ThOs₂Si₂ (I4/mmm), uniaxially strained by -1.5% along [001]; DFT-LDA; calculated band-gap energy 0.00 eV
ordered Si₀.₃₇₅Ge₀.₆₂₅ (P4̄3m), biaxially strained by +0.5% in the (001) plane; PBE0@PBE; calculated band-gap energy 1.36 eV